| Formula | Symmetry | System | Theory | Workfunction [eV] |
|---|---|---|---|---|
| Ag2 Al3 Y3(100) surface | Cmcm | terminated by Ag2 Al3 Y3 over Ag2 Al3 Y3 | DFT (r2SCAN) | 3.80 |